Calculated properties

Calculations on InAlTeO6 in #163 (600 K) with DFT-r2SCAN yield a lattice thermal conductivity within one 100 nm grain (a) of 5.3 W/(m K), a lattice thermal conductivity within one 100 nm grain (b) of 5.3 W/(m K) and a lattice thermal conductivity within one 100 nm grain (c) of 4.7 W/(m K).